When CsWOF5 in Imm2 is calculated with r²SCAN+rVV10, the formation energy is -2.92 eV per atom.